Calculations on the recoil ejection of Si(OH) from the surface of Si0.5Ge0.5(100), with OH on each dimer's Si and H on its Ge, on alternate sides of the row (kick along the outward normal to the group Si(OH) as a whole, which has 2 Si-Si and 1 Si-Ge bonds to the surface and whose Si lies 2.18 Å below the highest atom, 1.22 nm² cell at 0 K, one trajectory after a recoil of 8.413 eV) with r2SCAN molecular dynamics yield a peak restoring force on the Si(OH) group of 4.56 eV/Å, a vertical displacement of Si(OH) at maximum force of 0.990 Å, an angle between the Si(OH) velocity and the surface normal at the moment of escape of 39 degrees, a lateral center-of-mass kinetic energy of Si(OH) upon detachment from the surface of 0.36 eV, an internal (rotational + vibrational) kinetic energy of the ejected Si(OH) as it comes clear of 0.15 eV and a slab KE as the Si(OH) fragment clears the surface of 0.78 eV.

With PBEsol ΔSCF on r2SCAN+rVV10 geometries, we obtain for a C atom (in C11H24N3Zr; bonded to 3 H and N; one of 5 alike) of reacted ZrCp(NMe2)3 (turned into C11H24N3Zr (with H from the slab, on Hf and O)) on (001)-oriented monoclinic HfO₂ after surface hydroxylation (7.6 × 10¹⁴ OH/cm² in bridging sites) (adsorption density 0.95 nm⁻²) (remark: not checked against measurements; other products may be lower) a C 1s XPS peak shift on the binding-energy scale, referenced to the C site bonded to 3 H and N in the gas-phase ZrCp(NMe2)3 precursor of -0.09 eV.

Calculations on the reaction Si-C + CH3OH → Si-OCH3 + H-C of one molecule with one Si-C bond in amorphous SiOCN containing 11 atomic percent hydrogen (modeled as Si₄₀O₄₀N₁₈C₁₀H₁₄) (cleavage of one 1.91 Å bond chosen for a low-lying transition state, between an attacked Si bonded to 1 O and 3 C and a leaving C bonded to 4 Si at 106°, 107° and 122° to the cleaved bond) with r2SCAN on r2SCAN+rVV10 geometries (remark: barely checked against measurements; the glass is a bond-switching model; probably about 0.2 eV too low, to judge by coupled cluster on molecules) yield a transition state energy E_TS (referenced to the free gas and pristine glass) of 1.47 eV and an E_a (from the molecule's lowest state next to the bond) of 1.72 eV.

Calculations on a Ga atom (bonded to 4 O; 3.35 Å from the defect) at an O vacancy holding one H (charge -1; as H on metal; the missing O was bonded to 3 In and 1 Ga; nearest metals Ga at 1.5 Å, In at 2.4 Å, In at 2.4 Å, In at 2.5 Å and Ga at 3.6 Å) in amorphous In-Ga oxide (In:Ga = 1:1) with DFT-r2SCAN (remark: such values missed their lab check; a learned potential made the glass; it may ionize in a larger cell; metals trap two of the electrons, and in HSE06 such forms are almost never as stable as charge +1) yield a ⁷¹Ga quadrupole coupling C_Q (eQV_zz/h) of 10.4 MHz and a quadrupolar asymmetry of 0.08.

Calculations on the reaction Si-O + H2 → Si-H + H-O of one molecule with one Si-O bond in densified amorphous SiO₂ network (one representative site, d(Si–O) = 1.61 Å, ∠Si–O–Si = 142°, attacked Si bound to 4 O, leaving O to 2 Si) with PBE0-D3(BJ) on r2SCAN+rVV10 geometries (remark: the glass is a bond-switching model) yield a computed Γ-point band gap of the cell before the molecule is introduced of 8.34 eV, a computed supercell band gap at Γ with the unreacted molecule nearby of 8.39 eV, a computed HOMO–LUMO gap of the transition-state cell at Γ of 7.21 eV and a computed band gap E_g of the simulation cell (Γ point, product) of 8.14 eV.

With PBEsol ΔSCF on r2SCAN+rVV10 geometries, we obtain for a C atom (in C8H23N2Si; bonded to 3 H and C; 4.0 Å above the adsorbate-free surface's top heavy atom; one of 2 alike) of reacted SiH2(NEt2)2 (turned into C8H23N2Si (with H from the slab, on Ru)) on Ru(0001) with one fcc-bound H atom per top-layer Ru atom (adsorption density 0.63 nm⁻²) (remark: its lab check passed, but had no case like this; other products may be lower; the hole is probably overscreened in this small cell) a C 1s BE (vs. E_F, one-point calibration to experiment) of 285.71 eV.

Calculations on inward O transport at the CsCl-type RuSi(110) surface terminated by both Ru and Si (most weakly bound atom of a 9.6 atoms/nm² O adlayer (7 per cell), the rest remaining adsorbed, from its most stable subsurface site within 2.15 Å of the surface to its most stable site at a depth of 2.15–4.3 Å) with BEEF-vdW on rescaled rev-vdW-DF2 geometries (remark: not checked against measurements; the layer reconstructs the surface, and other reconstructions may be lower; a whole plane shifted sideways, so it may depend on the slab's size; metastable, as a structure with another adatom moved lies lower; the saddle leads to a state with another adatom moved; not the effective barrier, as the route passes a lower minimum that would trap the atom) yield a transition-state energy relative to the initial state, excluding zero-point energy of 2.71 eV.

Calculations on an In atom (with a share of the trapped electrons; neighbours O at 2.08, 2.17 and 2.26 Å; nearest metal Ga at 2.64 Å; 1.57 Å from the defect) at an O vacancy with one H 2.2 Å away (charge -1; as H on metal; the missing O was bonded to 1 In, 1 Ga and 1 Zn; the metals nearest to the vacant site are In at 1.6 Å, Ga at 1.7 Å, Zn at 2.5 Å, Zn at 2.7 Å and Ga at 3.7 Å) in amorphous InGaZnO4 with r2SCAN ΔSCF (remark: not checked against measurements; a learned potential made the glass; metals trap two of the electrons, and in HSE06 such forms are almost never as stable as charge +1; without the cell's charged background, about 0.2 eV higher per unit of positive charge) yield an In 3d core-level binding energy shift relative to the In average in the defect-free film of -0.06 eV.

With DFT-r2SCAN, we obtain for cleavage fracture on a (100) plane decorated with Hf_Mo substitutional defects in Mo (Im3̄m, #229) (2.52 Hf atoms/nm² (1 per 4 primitive surface cells), charge-neutral supercell, cleaved between atomic layers 1.58 Å apart) (remark: r2SCAN probably overstates the clean faces' magnetism) an energy per unit area to pull the two half-crystals rigidly apart by 2.2 Å of 6.073 J/m² and an unrelaxed cleavage energy at full separation of 7.257 J/m².

Calculations on the removal of one surface atom as CCl(g) on diamond(100)-(2×1), with one H on each dimer atom, after replacing 4.0 H per nm² by Cl (1.01 nm² slab cell) with RPBE//r2SCAN+rVV10 (remark: not checked against measurements; an upper bound) yield a minimum removal energy over the sites sampled, any ligands coming from the surface of 8.14 eV.

Calculations on the reaction Si-N + HBr → Si-Br + H-N of one molecule with one Si-N bond in Si-rich a-SiN:H with 13 at.% H (Si₅₂N₅₆H₁₆ model) (at one 1.74 Å bond picked for a low transition state and for a low product, with the attacked Si bonded to 2 N and 2 Si, and the leaving N to 1 H and 2 Si at angles of 113° and 138° to the bond) with transition-state theory on r2SCAN+rVV10 (remark: not checked against measurements; the glass is a bond-switching model; the attacked bond doesn't fully break; no tunnelling or back reaction) yield a base-10 logarithm of the ZPE-inclusive rate prefactor in s⁻¹ at 900 °C of 12.4.

With DD-RSH-CAM, we obtain for platinum incorporated on the gallium sublattice (Pt_Ga) in ordered Ga₀.₅Al₀.₅Sb (P4̄m2, #115) (alloy with ordered site occupancies) a Pt–Sb nearest-neighbour bond length for charge +1 of 2.55 Å, a Pt dopant offset from the lattice site at q = +1 of 0.17 Å, a Pt–Sb nearest-neighbour bond length for charge 0 of 2.57 Å, a Pt dopant offset from the lattice site at q = 0 of 0.12 Å, a Pt–Sb nearest-neighbour bond length for charge -1 of 2.56 Å and a Pt dopant offset from the lattice site at q = -1 of 0.06 Å.